{"formula": "amorphous GaZnO_x (Ga/Zn = 1/1)", "case": "Zn atom (bonded to 3 O and 1 H; to 4 O without the defect; 1.69 Å from the defect) at interstitial H (charge -1; as H on metal; nearest metals Zn at 1.6 Å, Zn at 1.7 Å, Ga at 3.2 Å, Ga at 3.2 Å and Ga at 3.5 Å)", "xc": "r²SCAN", "remark": "not checked against measurements; a learned potential made the glass; usually not the lowest form at this charge; includes a lasting rearrangement of the glass; without the cell's charged background, about 0.2 eV higher per unit of positive charge; with the core hole its sign may differ", "initial-state Zn 1s binding-energy shift (relative to its element's mean in the defect-free film) [eV]": 0.05, "initial-state Zn 1s binding-energy shift (relative to the same atom without the defect) [eV]": 0.15}
{"formula": "amorphous InZnO_x (In/Zn = 1/5)", "case": "Zn atom (bonded to 5 O; 2.72 Å from the defect) at interstitial H (charge -1; as H on metal; nearest metals Zn at 1.7 Å, In at 1.9 Å, Zn at 2.7 Å, Zn at 2.8 Å and Zn at 3.0 Å)", "xc": "r²SCAN", "remark": "not checked against measurements; a learned potential made the glass; usually not the lowest form at this charge; includes a lasting rearrangement of the glass; without the cell's charged background, about 0.2 eV higher per unit of positive charge; with the core hole its sign may differ", "initial-state Zn 1s binding-energy shift (relative to its element's mean in the defect-free film) [eV]": -0.33, "initial-state Zn 1s binding-energy shift (relative to the same atom without the defect) [eV]": 0.10}
{"formula": "amorphous Ga-Zn oxide (Ga:Zn = 1:2)", "case": "Zn atom (bonded to 4 O; 2.93 Å from the defect) at interstitial H (charge +1; as a hydroxyl; nearest metals Zn at 2.2 Å, Ga at 2.5 Å, Zn at 2.5 Å, Zn at 2.9 Å and Ga at 3.0 Å)", "xc": "r²SCAN", "remark": "not checked against measurements; a learned potential made the glass; without the cell's charged background, about 0.2 eV higher per unit of positive charge; with the core hole its sign may differ", "initial-state Zn 1s binding-energy shift (relative to its element's mean in the defect-free film) [eV]": 0.42, "initial-state Zn 1s binding-energy shift (relative to the same atom without the defect) [eV]": 0.12}
{"formula": "a-In–Ga–Zn–O with cation ratio In:Ga:Zn = 1:3:6", "case": "Zn atom (bonded to 4 O; 3.19 Å from the defect) at an O vacancy holding two H (charge +2; as one H on metal and a hydroxyl; the missing O was bonded to 1 Ga and 3 Zn; nearest metals Ga at 1.6 Å, Zn at 2.1 Å, Zn at 2.1 Å, Zn at 2.6 Å and In at 3.4 Å)", "xc": "r²SCAN", "remark": "not checked against measurements; a learned potential made the glass; without the cell's charged background, about 0.2 eV higher per unit of positive charge; with the core hole its sign may differ", "initial-state Zn 1s binding-energy shift (relative to its element's mean in the defect-free film) [eV]": 0.49, "initial-state Zn 1s binding-energy shift (relative to the same atom without the defect) [eV]": 0.01}
{"formula": "a-In–Ga–Zn–O with cation ratio In:Ga:Zn = 1:3:2", "case": "Zn atom (bonded to 5 O; 3.83 Å from the defect) at interstitial H (charge -1; as a hydroxyl; nearest metals Ga at 2.4 Å, Zn at 2.4 Å, In at 2.7 Å, Ga at 3.0 Å and Ga at 3.0 Å)", "xc": "r²SCAN", "remark": "not checked against measurements; a learned potential made the glass; metals trap two of the electrons, and in HSE06 such forms are almost never as stable as charge +1; without the cell's charged background, about 0.2 eV higher per unit of positive charge; with the core hole its sign may differ", "initial-state Zn 1s binding-energy shift (relative to its element's mean in the defect-free film) [eV]": 0.21, "initial-state Zn 1s binding-energy shift (relative to the same atom without the defect) [eV]": 0.07}
{"formula": "amorphous GaZnO_x (Ga/Zn = 1/5)", "case": "Zn atom (bonded to 4 O; to 3 O without the defect; 3.98 Å from the defect) at an O vacancy (charge 0; the missing O was bonded to 1 Ga and 3 Zn; nearest metals Zn at 1.6 Å, Ga at 1.6 Å, Zn at 2.4 Å, Zn at 2.4 Å and Ga at 3.2 Å)", "xc": "r²SCAN", "remark": "not checked against measurements; a learned potential made the glass; with the core hole its sign may differ", "initial-state Zn 1s binding-energy shift (relative to its element's mean in the defect-free film) [eV]": 0.53, "initial-state Zn 1s binding-energy shift (relative to the same atom without the defect) [eV]": -0.15}
{"formula": "a-In–Ga–Zn–O with cation ratio In:Ga:Zn = 1:4:1", "case": "Zn atom (neighbours O at 1.99, 2.07, 2.11 and 2.49 Å; H at 1.72 Å; nearest metal Ga at 2.93 Å; 1.72 Å from the defect) at an O vacancy holding two H (charge +2; as one H on metal and a hydroxyl; the missing O was bonded to 1 In, 1 Ga and 1 Zn; nearest metals Ga at 2.1 Å, Zn at 2.2 Å, In at 2.7 Å, Ga at 2.8 Å and Zn at 3.1 Å)", "xc": "r²SCAN", "remark": "not checked against measurements; a learned potential made the glass; without the cell's charged background, about 0.2 eV higher per unit of positive charge; with the core hole its sign may differ", "initial-state Zn 1s binding-energy shift (relative to its element's mean in the defect-free film) [eV]": 1.30, "initial-state Zn 1s binding-energy shift (relative to the same atom without the defect) [eV]": 0.80}
{"formula": "a-In–Ga–Zn–O with cation ratio In:Ga:Zn = 1:1:4", "case": "Zn atom (bonded to 4 O; 3.76 Å from the defect) at an O vacancy (charge 0; the missing O was bonded to 2 In and 2 Zn; nearest metals In at 1.5 Å, Zn at 1.8 Å, Zn at 2.2 Å, Ga at 3.0 Å and In at 3.1 Å)", "xc": "r²SCAN", "remark": "not checked against measurements; a learned potential made the glass; with the core hole its sign may differ", "initial-state Zn 1s binding-energy shift (relative to its element's mean in the defect-free film) [eV]": -0.33, "initial-state Zn 1s binding-energy shift (relative to the same atom without the defect) [eV]": -0.19}